At the r²SCAN level, CdSe(0001) with a Hf overlayer shows a γ_int of -0.76 J m-2.
At the r²SCAN level, diamond(111) with a Zr3Cu4Si2 overlayer shows a γ_int of 2.39 J m-2.
At the r²SCAN level, Ge(001) with a Pd2Ga overlayer shows a γ_int of 0.66 J m-2.
According to r²SCAN, CdZnTe2(001) with a Hf5Ga3 overlayer has a γ_int of 0.35 J m-2.
According to r²SCAN, GaN(10-10) with an YIr2 overlayer has a γ_int of 1.10 J m-2.
At the r²SCAN level, diamond(111) with an Ir overlayer shows a γ_int of 3.43 J m-2.
According to r²SCAN, La on InGaP2(110) has a γ_int of -3.36 J m-2.
At the r²SCAN level, BeTe(001) with a TiSi overlayer shows a γ_int of 0.95 J m-2.
At the r²SCAN level, Si(110) with a CoZn13 overlayer shows a γ_int of 0.88 J m-2.
At the r²SCAN level, O-terminated diamond(111) with a Cu overlayer shows a γ_int of -0.79 J m-2.
At the r²SCAN level, CdS(000-1) with an Au overlayer shows a γ_int of 0.54 J m-2.
According to r²SCAN, F-terminated diamond(111) with a ScAu overlayer has a γ_int of -4.28 J m-2.
According to r²SCAN, Si(111) with a Gd5Si3 overlayer, with interfacial Mo has a γ_int of 0.18 J m-2.
According to r²SCAN, ZnS(110) with a Mo3Ga overlayer has a γ_int of 1.63 J m-2.
At the r²SCAN level, ZnTe(001) with a VPd2 overlayer shows a γ_int of 0.76 J m-2.
At the r²SCAN level, BP(001) with a TiPt3 overlayer shows a γ_int of 1.30 J m-2.
At the r²SCAN level, ZnSe(001) with a VSi2 overlayer shows a γ_int of 1.76 J m-2.
At the r²SCAN level, ZrRh3 on InAlP2(001) shows a γ_int of -0.19 J m-2.
According to r²SCAN, 3C-SiC(001) with a Zr2Co overlayer has a γ_int of 1.03 J m-2.
At the r²SCAN level, 3C-SiC(110) with a VRh3 overlayer shows a γ_int of 1.57 J m-2.
At the r²SCAN level, GaAs(001) with a Hf2Ni overlayer shows a γ_int of -0.05 J m-2.
According to r²SCAN, GaN(000-1) with a GdB6 overlayer has a γ_int of 1.11 J m-2.
At the r²SCAN level, Si(110) with a CoSi2 overlayer, with interfacial Zr shows a γ_int of 0.67 J m-2.
At the r²SCAN level, Nb on diamond(110) shows a γ_int of 2.97 J m-2.